Computed values

Compound	Symmetry	Case	Theory	Remark	Result
Zn5HgSe3Te3	P3m1	+6.75% shear strain between [11-20] and [1-100]	HSE06	-	calculated smallest direct gap 0.977 eV; energy relative to the unstrained cell 8.912 meV/atom; shear stress 1.519 GPa
Y2ScGaO6	R-3	-	B1WC	-	calculated smallest direct gap 6.005 eV; median energy of the optical transitions 9.888 eV
C16H4Cl4N4	No. 2	at 1 GPa	r²SCAN+D3(BJ)	-	calculated smallest direct gap 1.720 eV
AgC2K	No. 131	-	LDA	doubtful: it relaxed to a cell whose proportions differ from the given one's by over 8%	calculated smallest direct gap 2.212 eV